Simulation summary

r2SCAN meta-GGA predicts that K impurity in dititanium nitride [P4<sub>2</sub>/mnm] (element-rich limits at μ<sub>i</sub> = μ<sub>i</sub>(pure element) or where a vacancy formation energy reaches zero, other compounds neglected) (remark: this method missed its lab check; this route is in doubt) has an equilibrium activation energy of diffusion by Ti vacancies, from its most stable site (Ti-rich) of 5.47 eV and an equilibrium activation energy of diffusion by Ti vacancies, from its most stable site (N-rich) of 3.27 eV.

PBEsol on r²SCAN geometries predicts that dissolved Nb in TiSi [Pnma] (rich limits set by the pure elements or spontaneous vacancies, ignoring other compounds) (remark: the same calculation in r2SCAN missed its lab check) has an equilibrium activation energy of diffusion by Ti vacancies, from its most stable site (Ti-rich) of 7.22 eV and an equilibrium activation energy of diffusion by Ti vacancies, from its most stable site (Si-rich) of 5.51 eV.

RPBE on r²SCAN geometries predicts that Be impurity in RuTi [Pm-3m] (element-rich limits at μ<sub>i</sub> = μ<sub>i</sub>(pure element) or where a vacancy formation energy reaches zero, other compounds neglected) (remark: the same calculation in r2SCAN missed its lab check; may not be converged with the cell's size; this route is in doubt) has an equilibrium activation energy of diffusion by Ti vacancies, from its most stable site (Ru-rich) of 4.73 eV and an equilibrium activation energy of diffusion by Ti vacancies, from its most stable site (Ti-rich) of 7.18 eV.

PBEsol on r²SCAN geometries predicts that Be impurity in titanium diboride [P6/mmm] (element-rich limits at μ<sub>i</sub> = μ<sub>i</sub>(pure element) or where a vacancy formation energy reaches zero, other compounds neglected) (remark: the same calculation in r2SCAN missed its lab check; may not be converged with the cell's size; this route is in doubt) has an equilibrium activation energy of diffusion by Ti vacancies, from its most stable site (Ti-rich) of 15.26 eV and an equilibrium activation energy of diffusion by Ti vacancies, from its most stable site (B-rich) of 7.15 eV.